r2SCAN on HSE06 geometries run on h-BN (P63/mmc, #194), Si incorporated on the B sublattice, q = 0, S = 1/2, nearly C_3v, lattice parameters fixed at experimental values finished: integrated spin density summed over all B sites = 0.10 electrons, integrated spin density summed over all N sites = 0.32 electrons, integrated spin density summed over all Si sites = 0.58 electrons